{"formula": "HfZr3Ti2S4Se8", "sg": "P1", "xc": "rVV10", "remark": "doubtful: the cells may differ in a second way, such as a distortion that only some of them made, so their differences needn't come from the stated change", "energy relative to the composition-weighted average of Hf2TiS2Se4 and Zr2TiS2Se4 in their C2/m forms [meV per atom]": -0.269}
{"formula": "Hf3ZrTi2S4Se8", "sg": "P1", "xc": "r2SCAN+D3(BJ)", "energy relative to the composition-weighted average of Hf2TiS2Se4 and Zr2TiS2Se4 in their C2/m forms [meV per atom]": 0.111}